Simulation summary

V6AlSn (Pm-3) was studied in DFT-r2SCAN, where its mass per unit volume equals 6.22 g/cc, its decomposition energy (negative if stable) equals 59 meV/atom, its cohesion energy equals 4.51 eV per atom and its DOS at the Fermi level equals 0.81 per eV per atom.